Compound	Space group	Theory	Total magnetic moment per atom [μB per atom]
triclinic CrWO4	P-1	HSE	0.00
orthorhombic CuSbTe2	Pnma	r²SCAN	0.00
trigonal ZnAlAsSe	P3m1	r2SCAN+rVV10	0.00
cubic Sc2RuAl	Fm-3m	r²SCAN	0.00
orthorhombic Co3Pt	Pmmn	r²SCAN	1.51
cubic TlPbF3	Pm-3m	r2SCAN+rVV10	0.00
NaLiSi12C12	P3m1	r²SCAN	0.00
monoclinic CsHgGaS3	C2/c	r2SCAN+rVV10	0.00
tetragonal BeGeB2N4	I-42m	r²SCAN	0.00
trigonal Hf2Co2SnSb	P321	r²SCAN	0.00
monoclinic GeSi11C12	Pm	r²SCAN	0.00
tetragonal Ba2MgB2N4	I-42d	GGA-PBEsol	0.00